Crystal  Symmetry  System  Method  Remark  Weakest principal silicon-29 hyperfine coupling [MHz]  ²⁹Si principal hyperfine coupling constant (intermediate in magnitude) [MHz]  Largest-magnitude principal value of the ²⁹Si hyperfine tensor [MHz]
diamond cubic Si  Fd-3m, No. 227  Hf_i defect, charge +2, spin 1, about C3v symmetry, nucleus: Si with 4 Si at 2.35 to 2.36 Å, 4.53 Å from the atom with the most spin, mean of 6 alike  HSE  the ground state is unsure; the isotropic part lacks core polarization  -8.59  -8.63  -9.36